Simulation summary

Within HISS, the B_i defect in m-HfO2 (net spin moment: 1 μB for charge 0, 0 μB for charge -1) (remark: one charge is never the lowest (negative U); one vibration describes it poorly; such values missed their lab check) is found to have a Huang–Rhys factor in charge state 0, starting from the geometry of charge state -1 of 29, an effective phonon energy at charge 0, 0/-1 configuration coordinate of 55 meV, a Huang–Rhys factor in charge state -1, starting from the geometry of charge state 0 of 36 and an effective phonon energy at charge -1, 0/-1 configuration coordinate of 31 meV.
The H_i–B_Si complex in β-Si3N4 in P6_3/m (total magnetic moment 0 μB for q = 0 and 1 μB for q = -1, metastable configuration at q = -1) was studied in DFT-r2SCAN (remark: it has rearranged away from the named sites; one charge is never the lowest (negative U); one vibration describes it poorly; such values missed their lab check), where its Huang–Rhys factor in charge state 0, starting from the geometry of charge state -1 equals 14, its effective phonon energy at charge 0, 0/-1 configuration coordinate equals 102 meV, its effective phonon energy at charge -1, 0/-1 configuration coordinate equals 111 meV and its emission bandwidth at 0 K for hole capture by a center of charge -1 equals 0.62 eV.
Within DFT-HSE06, the P_O defect in MgO (net spin moment: 0 μB for charge +5, 1 μB for charge +4) (remark: it has rearranged away from the named sites; one charge is never the lowest (negative U); an unsure charge correction; one vibration describes it poorly; such values missed their lab check) is found to have a Huang–Rhys factor in charge state +5, starting from the geometry of charge state +4 of 50, an effective phonon energy at charge +5, +5/+4 configuration coordinate of 62 meV, a Huang–Rhys factor in charge state +4, starting from the geometry of charge state +5 of 64 and an effective phonon energy at charge +4, +5/+4 configuration coordinate of 28 meV.
The S_O defect in bixbyite In2O3 (net spin moment: 0 μB for charge +6, 1 μB for charge +5) was studied in HISS (remark: it has rearranged away from the named sites; the same atoms are lower as another defect; one charge is never the lowest (negative U); an unsure charge correction; one vibration describes it poorly; from an extrapolated curve; such values missed their lab check), where its Huang–Rhys factor in charge state +5, starting from the geometry of charge state +6 equals 89.
Interstitial H next to interstitial O in InGaZnO4 in P2/m (with its cations ordered, net spin 0 μB at charge +1 and 1 μB at charge 0, in a metastable form at charge +1) was studied in DFT-HSE06 (remark: a lower electronic state was found; one charge is never the lowest (negative U); one vibration describes it poorly; from an extrapolated curve; such values missed their lab check), where its Huang–Rhys factor in charge state 0, starting from the geometry of charge state +1 equals 120.
Within HISS, the V_Zr defect in m-ZrO2 (total magnetic moment 0 μB for q = -2 and 1 μB for q = -3, metastable configuration at q = -2) (remark: one charge is never the lowest (negative U); a lower electronic state was found; one vibration describes it poorly; such values missed their lab check) is found to have a Huang–Rhys factor in charge state -2, starting from the geometry of charge state -3 of 57, an effective phonon energy at charge -2, -2/-3 configuration coordinate of 55 meV and an effective phonon energy at charge -3, -2/-3 configuration coordinate of 32 meV.
Within HISS, the V_O–Hf_Si complex in low quartz (SiO2) (total magnetic moment 0 μB for q = +2 and 1 μB for q = +1, metastable configuration at q = +2) (remark: one charge is never the lowest (negative U); one vibration describes it poorly; such values missed their lab check) is found to have a Huang–Rhys factor in charge state +2, starting from the geometry of charge state +1 of 88, an effective phonon energy at charge +2, +2/+1 configuration coordinate of 43 meV, a Huang–Rhys factor in charge state +1, starting from the geometry of charge state +2 of 68, an effective phonon energy at charge +1, +2/+1 configuration coordinate of 25 meV and a PL FWHM (0 K, electron capture, initial charge +2) of 0.49 eV.
Hf on Al's site in α-Al2O3 in R-3c (net spin 1 μB at charge 0 and 0 μB at charge -1) was studied in HISS (remark: a lower electronic state was found; one vibration describes it poorly; such values missed their lab check), where its Huang–Rhys factor in charge state 0, starting from the geometry of charge state -1 equals 53, its effective phonon energy at charge 0, 0/-1 configuration coordinate equals 45 meV, its Huang–Rhys factor in charge state -1, starting from the geometry of charge state 0 equals 39, its effective phonon energy at charge -1, 0/-1 configuration coordinate equals 49 meV and its emission bandwidth at 0 K for hole capture by a center of charge -1 equals 0.66 eV.
The V_As defect in GaAs (net spin moment: 1 μB for charge 0, 0 μB for charge -1) was studied in HISS (remark: one charge is never the lowest (negative U); one vibration describes it poorly; such values missed their lab check), where its Huang–Rhys factor in charge state 0, starting from the geometry of charge state -1 equals 64, its effective phonon energy at charge 0, 0/-1 configuration coordinate equals 10 meV, its Huang–Rhys factor in charge state -1, starting from the geometry of charge state 0 equals 49, its effective phonon energy at charge -1, 0/-1 configuration coordinate equals 14 meV and its emission bandwidth at 0 K for hole capture by a center of charge -1 equals 0.10 eV.
The Te_O defect in monoclinic Ga2O3 (3-coordinate O site, mean O–Ga bond length 1.91 Å, spin-only moments 0 μB (charge +2) and 1 μB (charge +1)) was studied in DD-r2SCAN (remark: a lower electronic state was found; one charge is never the lowest (negative U); one vibration describes it poorly; such values missed their lab check), where its Huang–Rhys factor in charge state +2, starting from the geometry of charge state +1 equals 42, its effective phonon energy at charge +2, +2/+1 configuration coordinate equals 44 meV, its Huang–Rhys factor in charge state +1, starting from the geometry of charge state +2 equals 57 and its effective phonon energy at charge +1, +2/+1 configuration coordinate equals 32 meV.
The As_Ga defect in GaN (net spin moment: 1 μB for charge +1, 0 μB for charge 0) was studied in DFT-r2SCAN (remark: one charge is never the lowest (negative U); one vibration describes it poorly; such values missed their lab check), where its Huang–Rhys factor in charge state +1, starting from the geometry of charge state 0 equals 45, its effective phonon energy at charge +1, +1/0 configuration coordinate equals 26 meV, its effective phonon energy at charge 0, +1/0 configuration coordinate equals 32 meV and its emission bandwidth at 0 K for hole capture by a center of charge 0 equals 0.44 eV.
Within DD-r2SCAN, the As_i defect in Si (net spin moment: 0 μB for charge +1, 1 μB for charge 0) (remark: one vibration describes it poorly; such values missed their lab check) is found to have a Huang–Rhys factor in charge state +1, starting from the geometry of charge state 0 of 20, an effective phonon energy at charge +1, +1/0 configuration coordinate of 13 meV, a Huang–Rhys factor in charge state 0, starting from the geometry of charge state +1 of 25, an effective phonon energy at charge 0, +1/0 configuration coordinate of 14 meV and a PL FWHM (0 K, electron capture, initial charge +1) of 0.07 eV.
The N_Al defect in AlN (total magnetic moment 1 μB for q = -3 and 0 μB for q = -4, metastable configuration at q = -3) was studied in DFT-HSE06 (remark: an unsure charge correction; one vibration describes it poorly; such values missed their lab check), where its Huang–Rhys factor in charge state -3, starting from the geometry of charge state -4 equals 32, its effective phonon energy at charge -3, -3/-4 configuration coordinate equals 46 meV, its Huang–Rhys factor in charge state -4, starting from the geometry of charge state -3 equals 22, its effective phonon energy at charge -4, -3/-4 configuration coordinate equals 50 meV and its emission bandwidth at 0 K for hole capture by a center of charge -4 equals 0.44 eV.
Within HISS, Be on C's site in 4H-SiC in P63mc (on the quasi-cubic site of C, net spin 2 μB at charge +2 and 3 μB at charge +1, in a metastable form at charge +2) (remark: it has rearranged away from the named sites; one charge is never the lowest (negative U); one vibration describes it poorly; such values missed their lab check) is found to have a Huang–Rhys factor in charge state +2, starting from the geometry of charge state +1 of 21, an effective phonon energy at charge +2, +2/+1 configuration coordinate of 51 meV, a Huang–Rhys factor in charge state +1, starting from the geometry of charge state +2 of 18, an effective phonon energy at charge +1, +2/+1 configuration coordinate of 76 meV and a PL FWHM (0 K, electron capture, initial charge +2) of 0.30 eV.
The P_Si defect in HfSiO4 in I4_1/amd (net spin moment: 1 μB for charge -4, 0 μB for charge -5) was studied in DD-r2SCAN (remark: it has rearranged away from the named sites; one charge is never the lowest (negative U); an unsure charge correction; one vibration describes it poorly; such values missed their lab check), where its Huang–Rhys factor in charge state -4, starting from the geometry of charge state -5 equals 34, its effective phonon energy at charge -4, -4/-5 configuration coordinate equals 55 meV, its Huang–Rhys factor in charge state -5, starting from the geometry of charge state -4 equals 59, its effective phonon energy at charge -5, -4/-5 configuration coordinate equals 30 meV and its emission bandwidth at 0 K for hole capture by a center of charge -5 equals 0.50 eV.
Within DD-r2SCAN, the V_La defect in A-type La2O3 (total magnetic moment 0 μB for q = -1 and 1 μB for q = -2, metastable configuration at q = -2) (remark: a lower electronic state was found; one charge is never the lowest (negative U); one vibration describes it poorly; such values missed their lab check) is found to have a Huang–Rhys factor in charge state -1, starting from the geometry of charge state -2 of 45, an effective phonon energy at charge -1, -1/-2 configuration coordinate of 62 meV, a Huang–Rhys factor in charge state -2, starting from the geometry of charge state -1 of 140 and an effective phonon energy at charge -2, -1/-2 configuration coordinate of 24 meV.